First-principles data

In2GeSTe2 (Fmm2); DFT (LDA); calculated E_g: 0.00 eV
1T-PtS2, under 1.5 GPa; GW (G₀W₀@HSE06); calculated E_g: 1.05 eV; vs observed: PtS2 (P-3m1) at ambient pressure: band gap 0.95 eV
ScInN2 (Pmn21); HSEsol; calculated E_g: 2.46 eV
Ni3In2Sb (P6/mmm); DFT-PBEsol; calculated E_g: 0.00 eV